Formula & System & Method & Remark & Fermi level above the amorphous Al2O3 VBM at which charge states +2 and +1 have equal formation energy [eV] \\
\hline
an O vacancy with added H near the interface of amorphous Al2O3 on amorphous SiO2 & 2.6 Å into the amorphous Al2O3 from interface 1 & HSE06 hybrid DFT & one site in one model; a metastable level; the glass itself may hold the carrier; the passivant doesn't stay bonded at the defect; this method missed its lab check & 0.90 \\